formula	space group	system	method	result
Al2B4N5P	P3m1, No. 156	1.5 GPa	r2SCAN+D3(BJ)	mean atomic volume 11.5 Å3/atom
ZnCd2Cl6	C2/m, No. 12	-	PBE+D3(BJ)	theoretical density 3.886 g/cm3; mean nearest-neighbour distance 2.524 Å; a-axis lattice constant 6.513 Å; cell parameter along the b axis 11.29 Å; unit-cell parameter c 6.234 Å; conventional unit cell angle β 110.3 °
Zn2CdSnO4	Pm, No. 6	-	SCAN	mean atomic volume 13.6 Å3/atom
Ca4SnBi	P4mm	-	PET-MAD-S 1.6 (machine-learned potential)	mean atomic volume 33.2 Å3/atom
CdNa2Ge	F-43m, No. 216	-	PBE	theoretical density 4.320 g/cm3; mean nearest-neighbour distance 3.067 Å; a-axis lattice constant 7.082 Å; average Ge-site bond length (8 nearest neighbors) 3.067 Å
Cs3ClBr2	P-6m2, No. 187	-	PBE	lowest optical phonon frequency at Γ (imaginary shown as negative) 26.74 cm^-1
RuTiSr2O6	P4/mmm, No. 123	-1.5% biaxial strain parallel to (001)	PBE	εzz (z normal to the (001) plane) 1.071 %
CaMgCl4	-	2D sheet	PBE	lowest optical phonon frequency at Γ (imaginary shown as negative) 82.67 cm^-1